DFT results

* monoclinic lanthanum tantalate, uniaxial strain ε = +1.5% along [100]: DFT-PBEsol maximum first-shell O–neighbour separation r_max 2.032 Å, average Poisson strain -0.292 %
* B2 MnZn (space group Pm-3m), +0.8% biaxial strain in the (001) plane: MACE-MPA-0 (machine-learned potential) Γ-point frequency of the computational cell's topmost phonon branch 221.8 1/cm, strain-induced change in total energy 0.081 meV/atom, average in-plane normal stress (+ tensile, − compressive) 0.149 GPa
* PdCo6 (space group P-3m1): DFT-PBEsol DOS within ~0.4 eV of EF 0.960 states/eV per atom, spin polarization near the Fermi level -52.59 %, largest single-site spin moment (m_max) 1.719 μ_B
* Si2GeSn (space group Pmm2), +1.5% shear deformation between [100] and [001]: PET-MAD-S 1.6 (machine-learned potential) strain-induced change in total energy 0.889 meV/atom, σ_shear 0.747 GPa
* GaInTe2 (space group P-6m2), (0001) in-plane biaxial strain of +1.6%: PBE+D3(BJ) (0001) out-of-plane strain -0.928 %
* ST12 germanium: DFT (r2SCAN) bulk modulus B 64 GPa [experiment: bulk modulus = 76 GPa (Ge-III, st12, pressure derivative fixed at 5, compression)]
* TaTiGeSi3 (space group C222): PET-OMat-S (machine-learned potential) lowest zone-center optical phonon frequency (negative if imaginary) 96.24 1/cm
* STO (space group P63/mmc): DFT (r2SCAN) formation enthalpy -3.41 eV atom⁻¹ [experiment: SrTiO3 (Pm-3m): formation enthalpy = -1672.4 kJ/mol (298 K)]